Within HSE06 on r2SCAN geometries, arsenic replacing silicon at the Shockley partial of 90° character in Si (Fd3̄m, #227) (Burgers vector 1/6⟨112⟩, line along ⟨110⟩, glide plane (111), core structure: glide set, with the double-period reconstruction, one defect per 15.4 Å of line) (remark: the same calculation in r2SCAN missed its lab check) is found to have a binding energy to the dislocation in charge state +1 (positive = attractive) of 0.15 eV.